With revPBE+D3(BJ), we obtain for hexagonal SrAgAs in P6₃/mmc, #194 a calculated band gap of 0.00 eV. Calculations on a sheet of 2H-tantalum disulfide (number of layers: 5) with r2SCAN+D3(BJ)-ATM yield a density of states within about 0.2 eV of the Fermi level of 0.728 states/eV per atom. With DFT (PBE), we obtain for the (110) surface of fluorite-type CoSi2 in Fm-3m (11.4 Å film) a mean distance to the nearest neighbour of 2.309 Å, a distance between the film's outermost nuclei of 9.537 Å and a shortest distance between two atoms of 2.297 Å. Calculations on an As dopant on a Si site (next to 1 Ge and 3 Si) in trigonal GeSi₂ in P-3m1, #164 (-1.2% biaxial strain in the (0001) plane (cubic {111}), 1 in 36 substituted) with r2SCAN+rVV10 yield a substitution energy of 0.52 eV. Calculations on a neutral C vacancy (next to 2 C) in orthorhombic SiC (silicon carbide) in Amm2, #38 (biaxial strain: +3%, strain plane: (001) in the ordered crystal's basis, cell size: 32 atoms, Si-rich chemical potentials) with PET-OMAD-S (machine-learned potential) yield a formation energy of 2.22 eV. Calculations on W2Co2BP in Pmn21 with TPSS yield a density of states within about 0.4 eV of the Fermi level of 0.615 states/eV per atom. Calculations on the (100) face of tetragonal HfSiO₄ (hafnium silicate) in P-42₁m, #113 (4.5 Å thick layer) with HSE06 hybrid DFT yield an electron affinity of 2.57 eV. With PET-MAD-S 1.6 (machine-learned potential), we obtain for trigonal Ga₃AlIn₂N₆ in P31m, #157 a formation energy of -0.61 eV per atom. In the lab, bulk AgCrO2 (R-3m) shows a band gap of 1.68 eV. Calculations on the (10-10) face of 3R-silver chromite (5.2 Å thick layer) with optB88-vdW (remark: not the ground state) yield a calculated band gap of 0.00 eV. With HSE06 hybrid DFT, we obtain for a (110) film of ZnSe (about 12 Å thick, with S for the outermost Se) an ionization potential of 6.38 eV. With PBE0@PBE, we obtain for the (110) face of tetragonal ordered Mg₀.₅Cd₀.₅Te in I-42d, #122 (4.6 Å thick layer) an electron affinity of 2.67 eV. With DFT (PBE), we obtain for the (100) face of orthorhombic perovskite SRO (8.2 Å thick layer) a density of states within about 0.2 eV of the Fermi level of 0.878 states/eV per atom.